Simulation summary

Task: estimate the HSE06 on r2SCAN geometries result for the screw-oriented perfect dislocation in cubic SeZn (F$\bar{4}$3m, #216) (slip vector 1/2⟨110⟩, dislocation line ∥ ⟨110⟩, minimum-energy core of those found, 20 Å between the two cores of the dipole) (remark: this method missed its lab check).
Answer: topmost filled level measured from the top of the bulk valence band, at a bulk gap of 2.42 eV 0.13 eV and lowest empty electronic level referenced to the bulk E$_v$ (E$_g$,bulk = 2.42 eV) 2.31 eV

Q: What does DFT-r2SCAN give for the perfect screw dislocation in BAs (F-43m) (Burgers vector 1/2⟨110⟩, line along ⟨110⟩, lowest core structure found, dipole array with cores 17 Å apart) (remark: the same calculation in HSE06 missed its lab check)?
A: The topmost filled level measured from the top of the bulk valence band, at a bulk gap of 1.4 eV is 0.11 eV and the lowest empty electronic level referenced to the bulk E$_v$ (E$_g$,bulk = 1.4 eV) is 0.91 eV.

Q: What does HSE06 on r2SCAN geometries give for the full 60° dislocation in cubic CSi (F$\bar{4}$3m, #216) (Burgers vector 1/2⟨110⟩, line along ⟨110⟩, glide plane (111), core structure: Si core: glide set, with a 5/7 ring and its core atoms paired along the line; C core: glide set, with a 5/7 ring and a single period, dipole array with cores 15 Å apart) (remark: this method missed its lab check)?
A: The HOMO position above bulk E$_v$, both cores considered, bulk bandgap 2.23 eV is 1.04 eV and the energy of the lowest empty state with respect to the top of the bulk valence band, taken over both cores, at a bulk energy gap of 2.23 eV is 2.08 eV.

Task: estimate the DFT-r2SCAN result for the full 60° dislocation in cubic GaSb (F$\bar{4}$3m, #216) (Burgers vector 1/2⟨110⟩, line along ⟨110⟩, glide plane (111), core structure: glide set, with a 5/7 ring and a single period, dipole array with cores 21 Å apart) (remark: the same calculation in HSE06 missed its lab check).
Answer: HOMO position above bulk E$_v$, both cores considered, bulk bandgap 0.42 eV 0.12 eV and energy of the lowest empty state with respect to the top of the bulk valence band, taken over both cores, at a bulk energy gap of 0.42 eV 0.27 eV

Q: What does HSE06 on r2SCAN geometries give for the 90° Shockley partial dislocation in cubic AlP (F$\bar{4}$3m, #216) (Burgers vector 1/6⟨112⟩, line along ⟨110⟩, glide plane (111), core structure: glide set, with the single-period reconstruction, dipole array with cores 19 Å apart) (remark: this method missed its lab check; the cell has little or no gap, so it may not be converged)?
A: The HOMO position above bulk E$_v$, both cores considered, bulk bandgap 2.28 eV is 1.24 eV and the energy of the lowest empty state with respect to the top of the bulk valence band, taken over both cores, at a bulk energy gap of 2.28 eV is 1.58 eV.

Task: estimate the HSE06 on r2SCAN geometries result for the threading screw (c-type) dislocation in GaN (P63mc) (Burgers vector [0001], line along [0001], core structure: double 6 ring, with bonds between like atoms, dipole array with cores 19 Å apart) (remark: this method missed its lab check).
Answer: topmost filled level measured from the top of the bulk valence band, at a bulk gap of 3.21 eV 1.24 eV and lowest empty electronic level referenced to the bulk E$_v$ (E$_g$,bulk = 3.21 eV) 3.06 eV

Task: estimate the dielectric-dependent r2SCAN hybrid on r2SCAN geometries result for the 30° Shockley partial dislocation in cubic BP (F$\bar{4}$3m, #216) (Burgers vector 1/6⟨112⟩, line along ⟨110⟩, glide plane (111), core structure: glide set, with its core atoms paired along the line, dipole array with cores 15 Å apart) (remark: the same calculation in HSE06 missed its lab check).
Answer: HOMO position above bulk E$_v$, both cores considered, bulk bandgap 2.0 eV 0.15 eV and energy of the lowest empty state with respect to the top of the bulk valence band, taken over both cores, at a bulk energy gap of 2.0 eV 1.71 eV

Task: estimate the dielectric-dependent r2SCAN hybrid on r2SCAN geometries result for the 90° Lomer dislocation in cubic AlAs (F$\bar{4}$3m, #216) (Burgers vector 1/2⟨110⟩, line along ⟨110⟩, glide plane (001), core structure: 5/7 ring, dipole array with cores 20 Å apart) (remark: the same calculation in HSE06 missed its lab check; the crystal between the cell's cores is strongly sheared).
Answer: HOMO position above bulk E$_v$, both cores considered, bulk bandgap 2.35 eV 0.67 eV and energy of the lowest empty state with respect to the top of the bulk valence band, taken over both cores, at a bulk energy gap of 2.35 eV 2.08 eV

Q: What does HSE06 on r2SCAN geometries give for the 30° Shockley partial dislocation in cubic C (Fd$\bar{3}$m, #227) (Burgers vector 1/6⟨112⟩, line along ⟨110⟩, glide plane (111), core structure: shuffle set, without the glide set's core column, dipole array with cores 12 Å apart) (remark: this method missed its lab check)?
A: The topmost filled level measured from the top of the bulk valence band, at a bulk gap of 5.29 eV is 0.55 eV and the lowest empty electronic level referenced to the bulk E$_v$ (E$_g$,bulk = 5.29 eV) is 3.11 eV.

Task: estimate the DFT-r2SCAN result for the c-type screw dislocation threading along [0001] in hexagonal OZn (P6$_3$mc, #186) (screw dislocation, b = [0001], line parallel to b, lowest-energy core configuration found, dipole cell with cores 19 Å apart) (remark: the same calculation in HSE06 missed its lab check; the double 6 ring is named only for its starting structure).
Answer: topmost filled level measured from the top of the bulk valence band, at a bulk gap of 1.26 eV 0.10 eV and lowest empty electronic level referenced to the bulk E$_v$ (E$_g$,bulk = 1.26 eV) 1.17 eV

Task: estimate the HSE06 on r2SCAN geometries result for the threading mixed (a+c) dislocation in InN (P63mc) (Burgers vector 1/3⟨11-23⟩, line along [0001], glide plane (1-100), lowest core structure found, dipole array with cores 19 Å apart) (remark: this method missed its lab check; the cell has little or no gap, so it may not be converged).
Answer: HOMO position above bulk E$_v$, both cores considered, bulk bandgap 0.68 eV 0.34 eV and energy of the lowest empty state with respect to the top of the bulk valence band, taken over both cores, at a bulk energy gap of 0.68 eV 0.53 eV

Task: estimate the HSE06 on r2SCAN geometries result for the c-type screw dislocation threading along [0001] in hexagonal AlN (P6$_3$mc, #186) (Burgers vector [0001], line along [0001], core structure: double 6 ring, with bonds between like atoms, dipole array with cores 19 Å apart) (remark: this method missed its lab check).
Answer: topmost filled level measured from the top of the bulk valence band, at a bulk gap of 5.59 eV 2.91 eV and lowest empty electronic level referenced to the bulk E$_v$ (E$_g$,bulk = 5.59 eV) 5.28 eV